In the lab, Ag2ZnSiS4 (Pc) shows a density of 4.366 g/cm³ (monoclinic, calculated from X-ray cell). Calculations on Ag$_2$ZnSiS$_4$ [Pc] with DFT-r2SCAN yield a ρ of 4.36 g/cm^3, a decomposition energy ΔE$_d$ (compound minus competing phases) of -15 meV/atom and a cohesive energy E$_c$ of 3.58 eV atom⁻¹.
Calculations on Mo3O7F2 [Amm2] with DFT-r2SCAN yield a ρ of 4.31 g/cm^3, a decomposition energy ΔE$_d$ (compound minus competing phases) of -21 meV/atom, a cohesive energy E$_c$ of 5.50 eV atom⁻¹ and a Fermi-level density of states of 0.23 per eV per atom.